Calculated properties

crystal, space group, system, functional, remark, result
InMe3 adsorbed on β-Si3N4(10-10) with 4.5 NH2 and 4.5 NH per nm², -, "coverage 0.76 per nm², intact", r2SCAN+rVV10, -, shortest bond from adsorbate In to surface N 2.35 Å; largest change in In-C bond length on adsorption 0.041 Å
"slab model of the antipolar orthorhombic Pbca Hf₀.₅Zr₀.₅O₂ (010) surface (free-standing, 6 cation layers)", -, "10.0 × 5.2 × 5.1 Å cell setting, Hf/Zr ordered in alternate layers, substitutional NH on 2 O site(s) per 51 Å² of each surface", r2SCAN+rVV10, not checked against measurements, "surface energy (mean of both faces, relative to the crystal and free NH3 and H2O at 0 K) 2.66 J/m²; energy relative to the bulk monoclinic (P21/c) phase and free NH3 and H2O at 0 K 724.4 meV per cation; energy of the crystal that it was cut from relative to the bulk monoclinic (P21/c) phase 21.6 meV per cation"
V_N near the Si₃N₄/GaN(1-100) interface, -, "at a depth of 1.3 Å in amorphous Si₃N₄ from interface 2, 3-fold coordinated by Si", HISS, one site in one model; the defect moves or rebonds away from this site; not converged with the cell's size; the same calculation in HSE06 missed its lab check, transition level above valence band of GaN (+3/+1) 2.24 eV
monoclinic ZrO₂, P2₁/c, "Ca–Ti defect pair (Ca_Zr–Ti_Zr), charge -1, spin 1/2, about C1 symmetry, nucleus: Ti with 6 O at 1.84 to 2.15 Å, part of the defect, 2.83 Å from the atom with the most spin", r2SCAN on HSE06 geometries, not checked against measurements; this charge is never the stable one, quadrupole coupling eQVzz/h of ⁴⁷Ti -18.8 MHz